Simulation summary

When an N atom (bonded to 2 C and Hf, and to Hf of the surface; one of 2 alike) of intact adsorbed Hf(NEtMe)4 on clean monoclinic HfO2(-111) slab (surface concentration Γ = 0.76 nm⁻²) is calculated with HSE06 ΔSCF on r2SCAN+rVV10 geometries (remark: not checked against measurements), the nitrogen 1s core-level shift (CLS) from the N site with 2 C and one Hf as nearest neighbours in an isolated Hf(NEtMe)4 molecule is 0.01 eV.

When an N atom (in H7NSi3; bonded to 3 Si, and to Si of the surface) of reacted trisilylamine (split into H7NSi3 (on Ni and Si), H (on Si) and H (on Ni)) on bare NiSi(010), in the setting Pnma, whose b is the shortest axis (coverage 0.89 per nm²) is calculated with r2SCAN ΔSCF on r2SCAN+rVV10 geometries (remark: not checked against measurements; the thin slab distorts; the surface is metastable, as it has a lower form; other products may be lower), the ΔEB(N 1s) relative to N bound to 3 Si in SiH3(NSi2H6)(g), with the adsorbate-free work function φ added to the Fermi-referenced EB is -0.74 eV, the initial-state contribution to ΔCEBE(N 1s) w.r.t. N bonded to 3 Si in an isolated SiH3(NSi2H6) molecule, with the work function φ of the adsorbate-free slab added is 1.93 eV and the final-state (FS) term of the N 1s CLS (ref. N bound to 3 Si in SiH3(NSi2H6) gas, adsorbate-free surface WF added) is -2.67 eV.

We ran r2SCAN ΔSCF on r2SCAN+rVV10 geometries on an N atom (in C2H6N; bonded to 2 C, and to 2 Mo of the surface) of reacted HfCp(NMe2)3 (split into C9H17HfN2 (on Mo and O) and C2H6N (on Mo)) on 0.5 ML O(3-fold hollow)/Mo(110)-(2×1) (surface concentration Γ = 0.89 nm⁻²) (remark: not checked against measurements; other products may be lower) and found that its N 1s CLS (ref.: N bonded to 2 C and Hf in HfCp(NMe2)3 gas, WF of adsorbate-free surface added) is 0.72 eV, its initial-state part of the N 1s shift (relative to N bonded to 2 C and Hf in gaseous HfCp(NMe2)3, after adding the adsorbate-free surface's work function) is 3.08 eV and its final-state (screening) part of the N 1s shift (relative to N bonded to 2 C and Hf in gaseous HfCp(NMe2)3, after adding the adsorbate-free surface's work function) is -2.36 eV.

We ran HSE06 ΔSCF on r2SCAN+rVV10 geometries on an N atom (in C2H6N; bonded to 2 C, and to C of the surface) of reacted Sn(NMe2)4 (split into C4H12N2Sn (with no bond to the surface), C2H6N (on Si) and C3H9N (with CH3 from the slab, with no bond to the surface)) on α-cristobalite SiO2 (101) with a trimethylsiloxy grafting density of 2.4 nm⁻² and a surface OH density of 2.4 nm⁻² (surface concentration Γ = 0.61 nm⁻²) (remark: not checked against measurements; one of several forms of this termination; other products may be lower) and found that its N 1s CLS w.r.t. N coordinated to 2 C and 1 Sn in a free Sn(NMe2)4 molecule is 1.09 eV.